Simulation summary

With r²SCAN, we obtain for SrCo₄Ga₈ [I4/mmm] a resistivity times mean free path along worst axis of 18.6 ×10⁻¹⁶ Ω m² and a spin polarisation of current of 66 %. Calculations on BaFeSi3 [I4mm] with r²SCAN yield a plasma frequency of 4.04 eV, a rms Fermi velocity of 4.77 ×10⁵ m/s, a resistivity times mean free path of 16.7 ×10⁻¹⁶ Ω m², a lowest plasma frequency of 2.91 eV, a highest plasma frequency of 4.50 eV and a resistivity times mean free path along best axis of 13.9 ×10⁻¹⁶ Ω m². Calculations on K₃PrTm₂Te₆ [C2/m] with r2SCAN+rVV10 shifted to the HSE06 gap yield a refractive index at 589 nm (perpendicular to the ab plane) of 2.57, a refractive index at 589 nm (along b) of 2.89 and a refractive index at 589 nm (along a) of 2.89. With r²SCAN, we obtain for Cs₈Ga₅H₁₅ [Fd-3] a bulk over shear modulus of 1.48, a longitudinal sound speed of 2.51 km/s, a transverse sound speed of 1.50 km/s, a mean sound speed of 1.66 km/s, a Debye temperature of 173 K and a minimum lattice thermal conductivity of 0.38 W/(m K). Calculations on Ni₅As [C2/m] with r²SCAN yield a volume of 10.9 Å³/atom. With r2SCAN+U, we obtain for Ni3(PO4)2 [P-1] a nearest neighbours (P–O) of 1.52 Å and a nearest neighbours (Ni–O) of 1.98 Å. With r²SCAN, we obtain for TlErMo₂O₈ [P-3m1] a hole mass (in the ab plane) of 5.0 m_e and a hole mass (along c) of 0.81 m_e. With r²SCAN, we obtain for SrHf2Pt2 [I4/mmm] an absorption of a small sphere in water (400 to 700 nm) of 20 μm²/μm³ and an absorption of a small sphere in water (700 to 1350 nm) of 7.9 μm²/μm³. Calculations on FrNb(PO₄)₂ [C2/m] with r²SCAN yield a field gradient Vzz (P) of -5.35 ×10²¹ V/m² and a field gradient's asymmetry (P) of 0.14. With r2SCAN + SOC, we obtain for KAcSnS₄ [P2₁/m] a valence spin splitting of 0.00 meV, a valence spin splitting coefficient α of 0.00 eV Å, a conduction spin splitting of 0.00 meV and a conduction spin splitting coefficient α of 0.00 eV Å. With r2SCAN+rVV10, we obtain for C₉H₁₁ClCuN₆ [Pmn2₁] an electron density of states mass of 20 m_e, an effective density of conduction states at 300 K of 2.3e+21 per cm³, a distance to the next conduction band of its spin of 0.00 eV, a hole mass of 5.4 m_e, a hole density of states mass of 9.0 m_e and an effective density of valence states at 300 K of 6.8e+20 per cm³. With r²SCAN, we obtain for Tl2Mn2CrS6 [C2/m] a volume of 21.8 Å³/atom. With r²SCAN, we obtain for Cr₂VSe₄ [C2/m] a mean Bader charge (Cr) of 1.24 e, a mean Bader charge (V) of 1.25 e and a mean Bader charge (Se) of -0.94 e. Calculations on Pd6BAs2 [P21/c] with r²SCAN yield a plasma frequency of 3.12 eV, a rms Fermi velocity of 3.81 ×10⁵ m/s, a resistivity times mean free path of 20.7 ×10⁻¹⁶ Ω m², a lowest plasma frequency of 2.84 eV, a highest plasma frequency of 3.39 eV and a resistivity times mean free path along best axis of 17.8 ×10⁻¹⁶ Ω m². With r²SCAN, we obtain for Ta2RuPdSn2 [I-42d] a quadrupole coupling size (Ru) of 12.8 MHz, a highest NQR line (Ru) of 3.85 MHz, a field gradient Vzz (Sn) of -3.73 ×10²¹ V/m² and a field gradient's asymmetry (Sn) of 0.84. With r2SCAN+U, we obtain for CoPdRh₂O₆ [Cmmm] an absorption of a small sphere in water (400 to 700 nm) of 8.4 μm²/μm³ and an absorption of a small sphere in water (700 to 1350 nm) of 9.0 μm²/μm³. Calculations on W₂Ni₅Pt₅ [C2/m] with r²SCAN yield a mean Bader basin volume (W) of 12.6 Å³, a mean Bader basin volume (Ni) of 10.7 Å³ and a mean Bader basin volume (Pt) of 16.4 Å³. Calculations on alpha-TiNBr [Pmmn] with r2SCAN+rVV10 yield an elastic constant (C44) of 13.8 GPa, an elastic constant (C55) of 15.1 GPa and an elastic constant (C66) of 89.0 GPa. Calculations on Ag₂ZnAl [P4/mmm] with r²SCAN yield a plasma frequency of 8.03 eV, a rms Fermi velocity of 15.0 ×10⁵ m/s, a resistivity times mean free path of 11.6 ×10⁻¹⁶ Ω m², a lowest plasma frequency of 8.02 eV, a highest plasma frequency of 8.05 eV and a resistivity times mean free path along best axis of 11.6 ×10⁻¹⁶ Ω m². Calculations on PdAu₆In [P-6m2] with r²SCAN yield a colour CIELAB (L*) of 85, a colour CIELAB (a*) of 0.00, a colour CIELAB (b*) of 12 and a colour CIELAB (C*) of 12. With r2SCAN+rVV10, we obtain for RhTh4Te2Se [P2/m] a volume of 29.0 Å³/atom. With r2SCAN+rVV10, we obtain for SrYbI₂F₂ [P4mm] an electron mass (in the ab plane) of 0.37 m_e and an electron mass (along c) of 0.43 m_e. Calculations on Co3P6O20 [C2221] with r2SCAN+U yield a hole mass (along a) of 4.2 m_e, a hole mass (along b) of 6.8 m_e and a hole mass (along c) of 7.0 m_e. With r²SCAN, we obtain for Cr8Mn [I4/mmm] a resistivity times mean free path along worst axis of 30.0 ×10⁻¹⁶ Ω m².